Simulation summary

* ordered Zr₀.₅Ti₀.₅Se₀.₇₅S₁.₂₅ (space group Cm): rVV10 (remark: doubtful: the cell and its end members may not have kept one structure) formation energy referenced to the P2/m phases of ZrTiS₄ and ZrTiSe₄ 6.949 meV/atom